Simulation summary

Hf<sub>2</sub>SiAs<sub>3</sub> [#115] was studied in BEEF-vdW, where its volume equals 18 Å³/atom.